{"compound": "In0.375Ga0.625As/GaAs on GaAs(001)", "method": "HSE06 + SOC", "conduction band offset of GaAs with respect to In0.375Ga0.625As [eV]": 0.328, "valence band offset of In0.375Ga0.625As with respect to GaAs [eV]": 0.154, "calculated E_g(In0.375Ga0.625As) [eV]": 0.823, "calculated E_g(GaAs) [eV]": 1.304}